Computed values

Σ19(116) coincidence site lattice (CSL) boundary of Mo by r2SCAN => boundary energy 2.141 J/m², excess volume 0.320 Å, specific resistance 0.824 fΩ m²
form II of the (11-24) grain boundary in Ru by r2SCAN => boundary energy 2.081 J/m², excess volume 0.269 Å, specific resistance 0.73 fΩ m²
Σ5(310) boundary in a bicrystal of copper by r2SCAN => boundary energy 0.97 J/m², excess volume 0.283 Å, specific resistance 0.151 fΩ m²